Simulation summary

CCSD(T)//ωB97X-D3(BJ) run on gaseous AlHF2, name: difluorohydridoaluminium finished: vertical ionization energy = 13.25 eV, adiabatic ionization energy = 11.94 eV
HSE06 ΔSCF on r2SCAN+rVV10 geometries run on OH-terminated amorphous HfO2 (6.7 OH nm⁻²), O atom (in ClOS; bonded to S, and to Hf of the surface) of reacted SOCl2 (split into ClO2S (with O from the slab, on Hf) and Cl (on Hf)), adsorption density 0.84 nm⁻² (remark: not checked against measurements; one small patch, and a learned potential made the glass; other products may be lower) finished: core-level O 1s binding-energy shift (relative to O bonded to S in gaseous SOCl2) = -2.65 eV
HISS run on N_O defect in a-Ga-Zn-O (Ga/Zn = 5/1), O site, d(Ga–O) = 1.81, 1.87, 1.96 Å in the defect-free cell (remark: a learned potential made the glass; not checked against measurements, and a related check on crystals missed; a single hole may be bound too weakly; one site in one model) finished: effective correlation energy U = 0.40 eV
rev-vdW-DF2 run on cobalt monosilicide (#198), (201) surface, outer planes as cut: Si/Si/Si/Co at depths of 0.0/0.4/0.6/0.8 Å (remark: not checked against measurements) finished: work function = 4.88 eV [lab value: CoSi (P213): work function 4.87 eV (polycrystal)]
r2SCAN+rVV10 run on bare copper(111), H2 adsorbed on a full inhibitor layer of HCOOH (bound by HCOOH → CHO2* + ½ H2; 6.7 per nm²), slab cell with a surface area of 1.48 nm² finished: change in the cell's dipole moment on adsorption (positive if its positive end points outward) = -0.03 e Å, change in work function on adsorption = 0.04 eV, zero-point correction to the adsorption energy = 0.07 eV, harmonic entropy of adsorption (250 °C, 1 bar) = -84 J/(mol K)
RPBE//rev-vdW-DF2 run on platinum (111) substrate carrying an adsorbed layer of atomic boron, lateral cell area: 1.29 nm² (remark: the surface itself rearranges; may be far too high, as forms that rebuild the surface were set aside) finished: mean formation energy per adsorbate (7.0 per nm², against BH3(g) and H2(g)) = -1.50 eV, mean formation energy per adsorbate (9.3 per nm², against BH3(g) and H2(g)) = -1.42 eV, mean formation energy per adsorbate (14.8 per nm², against BH3(g) and H2(g)) = -1.09 eV, mean formation energy per adsorbate (21.8 per nm², against BH3(g) and H2(g)) = -0.87 eV, mean formation energy per adsorbate (23.3 per nm², against BH3(g) and H2(g)) = -0.78 eV
LC-ωPBE-D3(BJ)/SMD//B3LYP-D4 with no outer waters run on aqueous [ZnF2(H2O)4] (oct, singlet) → [ZnF2(H2O)3] (TBP, singlet) conversion, balancing H2O in the liquid state (remark: not checked against measurements) finished: standard Gibbs energy change at 25 °C = -11.7 kJ/mol
r2SCAN+rVV10 run on polar orthorhombic Hf0.5Zr0.5O2 (space group Pca2_1) with 3.12% of the cations replaced by Al and 1.56% of the anions replaced by F, stress-free, Zr16Hf15AlO63F SQS supercell, one configuration (remark: not checked against measurements) finished: Hill bulk modulus = 212 GPa, Hill shear modulus = 110 GPa
B2GP-PLYP-D3(BJ)//ωB97X-D3(BJ) run on the gas-phase dissociative ionization e⁻ + ZnHEt → ZnH⁺ + C2H5 + 2 e⁻ (remark: not checked against measurements) finished: thermochemical threshold energy at 0 K = 10.68 eV
r2SCAN+rVV10 run on Cl/Mo(110) with 7.2 Cl atoms nm⁻² adsorbed on the originally clean surface, removal of one surface atom as MoCl4(g), A = 0.84 nm² per surface cell (remark: not checked against measurements; an upper bound) finished: removal energy (at the easiest site found, with any ligands taken from the surface) = 9.26 eV
HSE06-D3(BJ)//r2SCAN+rVV10 run on silanol-terminated SiO2(101) in the α-cristobalite structure, α_OH = 4.9 OH/nm² (single silanols only), reaction O-SiMe2(NMe2)* + MeOH → O-SiMe2(OMe)* + HNMe2 (co-reactant's ligand exchange; following O-H* + SiMe2(NMe2)2 → O-SiMe2(NMe2)* + HNMe2; the grafted Si is bonded to one O of the surface), lateral cell area of 1.63 nm² (remark: r2SCAN+rVV10 missed its lab check on barriers; a higher saddle may lie on the way; the by-product is still bonded) finished: reverse barrier (from the adsorbed products) = 0.15 eV
r2SCAN+rVV10 run on 4-atom Ru cluster on the β-Si3N4(10-10) surface terminated by 4.5 NH2 and 4.5 NH per nm², most stable three-dimensional or standing geometry (remark: may include a change of the surface itself) finished: shortest Ru-Ru distance within the cluster = 2.22 Å, shortest distance to a surface N atom = 2.17 Å, net Bader charge on the cluster = -0.11 e, net Hirshfeld spin moment on the cluster = 0.2 μB, adhesion energy against the free cluster frozen in this shape (positive if bound) = 3.95 eV
RPBE//rev-vdW-DF2 run on dissociation of adsorbed CH3CH(CH2)NC(CH3)NCH(CH3)CH3 into adsorbed CH3CH(CH)NC(CH3)NCH(CH3)CH3 and H on Co(0001) (remark: not checked against measurements) finished: reaction energy (each species adsorbed separately) = -0.18 eV
r2SCAN+rVV10 run on a 6-atom Sn cluster on Ti(0001), lowest form found, unreacted with the surface (remark: this method missed its lab check; the slab's magnetism may be an artefact) finished: binding energy per atom against isolated adatoms (positive if bound) = 0.11 eV, energy to detach one atom as an isolated adatom = 0.09 eV, binding energy per atom against free atoms (positive if bound) = 4.42 eV, energy to split into adsorbed clusters of 4 and 2 atoms = -0.04 eV, energy to split into adsorbed clusters of 3 and 3 atoms = 0.04 eV
DFT-r2SCAN run on O vacancy in an W(110)/monoclinic HfO2(010)/W(110) stack, N = 9.4×10¹³ cm⁻², m-HfO2 site coordinated to 3 Hf, 9.7 Å from the electrode's outermost plane at interface 1 (remark: one site in one model; not checked against measurements) finished: formation energy at the electrode's Fermi level (against O2 molecules) = 6.82 eV, scavenging energy to move this site's O into the electrode (negative if favourable) (between the electrode's inner atoms) = 7.11 eV, energy to move this site's O to the nearer interface (negative if favourable) = 1.75 eV
DFT-r2SCAN run on 1:2:4 amorphous Al-Sn-Zn oxide (Al:Sn:Zn atomic ratio) (remark: a learned potential made the glass; not checked against measurements) finished: share of linked metal-oxygen polyhedra that share a corner = 79 %, share of linked metal-oxygen polyhedra that share an edge = 21 %, share of linked metal-oxygen polyhedra that share a face = 0 %
CCSD(T)//ωB97X-D3(BJ) run on gas-phase dissociative electron attachment e⁻ + ZrMeCl2 → ZrMeCl⁻ + Cl (remark: not checked against measurements) finished: thermochemical threshold energy at 0 K = 4.21 eV
r2SCAN with HSE06 band edges run on C (Fd-3m), interstitial Fe (remark: a lower state may be missing; less sure for a partly filled d or f shell; the host's gap may be too narrow) finished: transition level above valence band (+1/0) = 1.70 eV, transition level below conduction band (+1/0) = 3.60 eV, transition level above valence band (0/-1) = 3.52 eV, transition level below conduction band (0/-1) = 1.78 eV, transition level above valence band (-1/-2) = 4.83 eV, transition level below conduction band (-1/-2) = 0.47 eV
r2SCAN ΔSCF on r2SCAN+rVV10 geometries run on clean (0001)-oriented α-Al2O3 surface, C atom (bonded to 3 H and C) of intact adsorbed acetic acid, adsorption density 0.73 nm⁻² (remark: not checked against measurements; at best metastable, as a reacted form is lower) finished: core-level C 1s binding-energy shift (relative to C bonded to 3 H and C in gaseous AcOH) = -0.36 eV, initial-state part of the C 1s shift (relative to C bonded to 3 H and C in gaseous AcOH) = 0.70 eV, final-state (screening) part of the C 1s shift (relative to C bonded to 3 H and C in gaseous AcOH) = -1.06 eV
r2SCAN with semicore states run on low-density amorphous InGaZnO4 (4.75 g/cm³), O atom (bonded to 1 In and 2 Ga at 1.82 to 2.26 Å), quenched, defect-free, sample ID 6 (remark: such values missed their lab check; a learned potential made the glass) finished: quadrupole coupling C_Q of ¹⁷O = 5.55 MHz
detailed balance with unit sticking on optB88-vdW//rev-vdW-DF2 run on Mo(PF3)6* on Si-terminated t-MoSi2(112) (remark: the same calculation in rev-vdW-DF2 missed its lab check on binding energies) finished: log10 of the desorption rate constant in s⁻¹ (200 °C) = 11.2, log10 of the desorption rate constant in s⁻¹ (300 °C) = 12.3, log10 of the desorption rate constant in s⁻¹ (400 °C) = 13.1
r2SCAN+rVV10 run on hydroxyl-covered β-Ga2O3(010) surface bearing 5.8 terminal and 5.8 bridging OH groups nm⁻², reaction O-H* + Zr(NMe2)4 → O-Zr(NMe2)3* + HNMe2 (first ligand exchange), lateral cell area of 1.37 nm² (remark: not checked against measurements; other bonds change too) finished: reaction energy (from the separated reactants to the separated products) = -1.72 eV, reaction energy (from the separated reactants to the adsorbed products, before desorption) = -2.69 eV, desorption energy of the gaseous product = 0.97 eV
rev-vdW-DF2 with HSE06 band edges run on ferroelectric LiTaO3 (R3c), W on Li's site, with the pure elements as reservoirs (remark: an unsure finite-size correction; not checked against measurements) finished: formation energy with Fermi level in mid gap = 0.23 eV, most stable charge with Fermi level in mid gap = 5 e
HSE06 on r2SCAN+rVV10 geometries run on Er-doped zinc-blende GaN (25% of cations replaced), stress-free, Ga36Er12N48 SQS supercell, one configuration (remark: not checked against measurements; 4f levels left out) finished: highest filled level relative to the wurtzite phase's (aligned at the anions) = -0.06 eV, lowest empty level relative to the wurtzite phase's (aligned at the anions) = -0.16 eV
DFT-PBEsol run on fcc Cu(111) / L12 Al3Zr(111) junction, stacking from bottom to top, 16:3 coincidence cell, strain ≤ 0.5%, close-packed rows rotated by 30° from one crystal to the next (remark: the same calculation in r2SCAN missed its lab check; an idealized interface) finished: work of adhesion (between the lower Cu and the upper Al3Zr) = 2.65 J/m²
DFT-r2SCAN run on defect complex V_O + 2 F near the heterointerface of an amorphous HfO2 film on amorphous InGaZn4O7, 1.8 angstroms inside the InGaZn4O7 (amorphous) from interface 1 (remark: one site in one model; a lower structure may be missing; not checked against measurements) finished: binding energy (positive if bound) relative to 2 separate atoms of interstitial F 6.1 Å into the amorphous InGaZn4O7 (Fermi level at the VBM of amorphous InGaZn4O7) = 0.95 eV, binding energy (positive if bound) relative to 2 separate atoms of interstitial F 6.1 Å into the amorphous InGaZn4O7 (Fermi level at mid-gap of amorphous InGaZn4O7) = 0.95 eV, binding energy (positive if bound) relative to 2 separate atoms of interstitial F 6.1 Å into the amorphous InGaZn4O7 (Fermi level at the CBM of amorphous InGaZn4O7) = 0.95 eV
CCSD(T)//ωB97X-D3(BJ) run on the gas-phase dissociative electron attachment e⁻ + Ir(SiH3)(CO)3 → Ir(CO)3⁻ + SiH3 (remark: not checked against measurements) finished: thermochemical threshold energy at 0 K = 0.59 eV
ωB97X-D3(BJ) run on vapor-phase conversion of TaI5 and SiH2Cl2 into TaHI4 and SiHCl2I by exchange of ligands finished: activation entropy at 298 K and 1 bar (from separated reactants, singlet path) = -184.8 J/(mol K), zero-point contribution to the activation enthalpy (from separated reactants, singlet path) = 2.8 kJ/mol
transition-state theory on PBE0-D3(BJ) run on gas-phase reaction MoHBr4 → MoBr3 + HBr (remark: not checked against measurements; the products need a change of spin) finished: log10 of the high-pressure rate constant in s⁻¹ (200 °C) = 2.2, log10 of the high-pressure rate constant in s⁻¹ (300 °C) = 4.3, log10 of the high-pressure rate constant in s⁻¹ (400 °C) = 5.7
ωB97M-V//ωB97X-D3(BJ) run on gaseous Si2H5Cl, name: chlorodisilane finished: Si 3p share of the orbital emptied by vertical ionization = 44 %, Cl 3p share of the orbital emptied by vertical ionization = 31 %, H 1s share of the orbital emptied by vertical ionization = 18 %, share of the orbital emptied by vertical ionization that lies outside the free atoms' occupied shells = 5 %, root-mean-square radius of the orbital emptied by vertical ionization = 2.0 Å
r2SCAN with HSE06 band edges run on aluminum nitride, Si interstitial defect (Si_i) (remark: a lower state may be missing; the host's gap may be too narrow) finished: transition level above valence band (0/-1) = 4.04 eV, transition level below conduction band (0/-1) = 1.56 eV, transition level above valence band (-1/-2) = 4.78 eV, transition level below conduction band (-1/-2) = 0.81 eV
ωB97M-V//ωB97X-D3(BJ) run on gas-phase dissociation SiCpF2⁺ (rearranged) → SiCpF⁺ + F (remark: not checked against measurements) finished: dissociation energy at 0 K = 5.88 eV